Simulation summary

| formula | theory | remark | adiabatic electron affinity [eV] |
|---|---|---|---|
| gaseous C6H4Cl (SMILES Clc1[c]cccc1) | ωB97M-V//ωB97X-D3(BJ) | not checked against measurements | 1.78 |